Calculated properties

| crystal | symmetry | case | functional | remark | result |
|---|---|---|---|---|---|
| orthorhombic Ca2Cr2O5 | Pbam | -1% biaxial strain in the (001) plane | PET-OMat-S (machine-learned potential) | not the ground state | energy relative to the unstrained cell 1.255 meV/atom; mean in-plane stress, positive in tension -1.691 GPa |
| tetragonal ordered Mg0.2Hg0.8S | I-4 | +3% uniaxial strain along [110] | DFT (PBEsol) | - | energy relative to the unstrained cell 2.483 meV/atom; uniaxial stress, positive in tension 1.117 GPa |
| orthorhombic FeNiB | Ima2 | +3.6% biaxial strain in the (001) plane, other dimensions held | PET-OMat-S (machine-learned potential) | - | energy relative to the unstrained cell 33.89 meV/atom; mean in-plane stress, positive in tension 15.51 GPa |
| wurtzite CdS | P63mc | -2.4% uniaxial strain along [11-20] | DFT (LDA) | - | energy relative to the unstrained cell 2.333 meV/atom; uniaxial stress, positive in tension -1.263 GPa |
| monoclinic YTaO4 | P21 | +2% biaxial strain in the (001) plane | DFT (PBEsol) | doubtful | energy relative to the unstrained cell 9.880 meV/atom |
| orthorhombic Cs2Au2I3Cl3 | Fmm2 | -3.6% uniaxial strain along [001] | DFT (PBE) | doubtful | energy relative to the unstrained cell 2.661 meV/atom |
| rhombohedral ordered Mg0.5Zn0.5Se | R3m | +1.5% uniaxial strain along [0001] | DFT (PBEsol) | - | energy relative to the unstrained cell 1.253 meV/atom; uniaxial stress, positive in tension 1.169 GPa |
| BaTiO3 | Amm2 | +2.4% biaxial strain in the (001) plane, other dimensions held | DFT (PBEsol) | - | energy relative to the unstrained cell 15.20 meV/atom; mean in-plane stress, positive in tension 7.728 GPa |
| tetragonal CdZn2Te3 | I-4m2 | +1.5% shear strain between [001] and [110] | DFT (PBE) | - | energy relative to the unstrained cell 0.540 meV/atom; shear stress 0.367 GPa |
| tetragonal BaSrTi2O6 | P4/mmm | -0.5% biaxial strain in the (110) plane | MACE-MPA-0+D3(BJ) (machine-learned potential) | - | energy relative to the unstrained cell 0.733 meV/atom; mean in-plane stress, positive in tension -1.917 GPa |
| CdHgZn2S4 | P3m1 | +1% biaxial strain in the (0001) plane | DFT (r2SCAN) | - | energy relative to the unstrained cell 1.314 meV/atom; mean in-plane stress, positive in tension 1.049 GPa |
| rhombohedral ordered Sn0.25Si0.25Ge0.5 | R-3m | +2.25% biaxial strain in the (0001) plane, other dimensions held | GFN1-xTB (tight binding) | - | energy relative to the unstrained cell 9.567 meV/atom; mean in-plane stress, positive in tension 2.478 GPa |